ilmenite magnesium metastannate by HSE → calculated bandgap energy 4.59 eV; vs expt.: MgSnO3 (phase not stated): optical gap 3.38 eV (film, direct allowed, spray-deposited from 1:1 Mg:Sn solution, annealed at 500 C, Tauc plot)
BaBOF3 (P21/c, no. 14) by HSE → calculated bandgap energy 9.14 eV
strontium iridium oxide (Sr2IrO5) (Pna21, no. 33) by r²SCAN+rVV10 → calculated bandgap energy 0.93 eV
BaZnO2 (P3121) by HSE → calculated bandgap energy 3.94 eV